First-principles data

When the band of the antisymmetric Sn-H stretch of SnH3 bonded to Si (2 modes per cell) at the reacting site after the step SnH4(g) → SnH3* + H* (at an adatom and the nearest rest atom (bare Si and bare Si)) on clean Si(111)-2×2 with adatoms (A_cell = 1.5 nm²) is calculated with r2SCAN+rVV10 (remark: the product may have lower forms), the mean length of the stretching bonds is 1.713 Å and the Cartesian force constant between the bond's two atoms (along the bond) is 12.5 eV/Å². When the band of the antisymmetric C-H stretch of CH3 bonded to N (the higher in wavenumber of 2 such; 2 modes per cell) at the reacting site after the step O-H* + SiMe2(NMe2)2 → O-SiMe2(NMe2)* + HNMe2 on hydroxylated α-cristobalite SiO₂(101) (single silanols, 4.9 OH/nm²) (A_cell = 1.6 nm²) is calculated with r2SCAN+rVV10 (remark: the product may have lower forms), the mean length of the stretching bonds is 1.092 Å and the Cartesian force constant between the bond's two atoms (along the bond) is 30.3 eV/Å². When the band of the Ru-O stretch of O bonded to Mo and Ru (mixed with the skeletal bend at Mo bonded to Cl, two O and three Ru; Mo-Cl stretch of Cl bonded to Mo; the higher in wavenumber of 2 such; one mode per cell) at the reacting site after the step MoO2Cl2 → MoO2Cl* + Cl* on bare Ru(0001) (1.0 nm² cell) is calculated with rev-vdW-DF2 (remark: the product may have lower forms), the mean length of the stretching bonds is 2.074 Å. When the band of the N-H stretch of weakly hydrogen-bonded NH bonded to three Al (6 modes per cell) on AlN(10-10), with one F on each top Al and one H on each top N (0.9 nm² cell) is calculated with PBEsol, the mean length of the stretching bonds is 1.039 Å. When the band of the C-C stretch of CH bonded to two C and Hf (mixed with the bend of CH bonded to two C and Hf; the highest in wavenumber of 3 such; one mode per cell) at the reacting site after the step N-H* + Hf(MeCp)2Me(OMe) → N-Hf(MeCp)2(OMe)* + CH4 on β-Si₃N₄(0001) with NH₂ and NH coverages of 6.0 and 6.0 nm⁻² (A_cell = 1.5 nm²) is calculated with r2SCAN+rVV10 (remark: the product may have lower forms), the mean length of the stretching bonds is 1.414 Å, the Cartesian force constant between the bond's two atoms (along the bond) is 28.9 eV/Å² and the share of the named motion in the band is 38 %. We ran rev-vdW-DF2 on the band of the Si-Si stretch of SiH2 bonded to two Si (mixed with the motion of the slab's own bonds; Si-Si stretch of SiH2 bonded to Si; one mode per cell) at the reacting site after the step Si2H6(g) → Si2H5* + H* (at the two atoms of one dimer (bare Si and bare Si)) on clean Si0.75Ge0.25(001)-2×1 (2.4 nm² cell) (remark: the product may have lower forms) and found that its mean length of the stretching bonds is 2.353 Å. When the band of the antisymmetric Ge-H stretch of GeH3 bonded to Ge (2 modes per cell) at the reacting site after the step GeH4(g) → GeH3* + H* (at two bonded surface atoms (bare Ge and bare Ge)) on otherwise hydrogen-terminated Ge(110) surface (A_cell = 1.4 nm²) is calculated with PBEsol (remark: the product may have lower forms), the mean length of the stretching bonds is 1.537 Å. When the band of the antisymmetric Al-O stretch of OH bonded to three Al (mixed with the skeletal bend at OH bonded to three Al; bend of OH bonded to Al; 7 modes per cell) on surface-hydroxylated α-Al₂O₃(0001) with both non-bridging (5.1 nm⁻²) and bridging (5.1 nm⁻²) OH (A_cell = 1.4 nm²) is calculated with rev-vdW-DF2, the mean length of the stretching bonds is 1.859 Å. When the band of the La-F stretch of F bonded to three La (one mode per cell) on fluorinated hexagonal La2O3(0001), with 15.0 F per nm² (A_cell = 1.2 nm²) is calculated with r2SCAN+rVV10 (remark: one of several forms of this termination), the mean length of the stretching bonds is 2.421 Å and the Cartesian force constant between the bond's two atoms (along the bond) is 3.3 eV/Å². We ran r2SCAN+rVV10 on the band of the W-O stretch of O bonded to W (mixed with the bend of OH bonded to two Hf; one mode per cell) at the reacting site after the step O-H* + WF6 → O-WF5* + HF on hydroxylated monoclinic HfO2(-111), with 2.3 terminal OH and 2.3 bridging OH per nm² (1.3 nm² cell) (remark: the product may have lower forms) and found that its mean length of the stretching bonds is 1.706 Å, its Cartesian force constant between the bond's two atoms (along the bond) is 50.9 eV/Å² and its share of the named motion in the band is 73 %. We ran r2SCAN+rVV10 on the band of the N-H stretch of NH bonded to C and two Cu (one mode per cell) at the reacting site after the step aniline → NHPh* + H* (aniline dissociates at a bond to H) on bare copper (111) substrate (A_cell = 0.9 nm²) (remark: the product may have lower forms) and found that its mean length of the stretching bonds is 1.016 Å and its Cartesian force constant between the bond's two atoms (along the bond) is 39.9 eV/Å².